Simulation summary

Formula & Symmetry & Case & Functional & Remark & Result \\
\hline
hexagonal Ni$_3$In & - & - & vdW-DF-cx & - & density of states within about 0.4 eV of the Fermi level 1.214 states/eV per atom; spin polarisation near the Fermi level -16.43 %; largest spin moment on one atom 0.149 μB \\
PdAu$_2$Sn$_4$(0 1 0) surface & C2/m & 8.3 Å thick film & vdW-DF3-opt2 & doubtful: it includes the strain energy of another functional's geometry & surface energy 0.93 J/m2 \\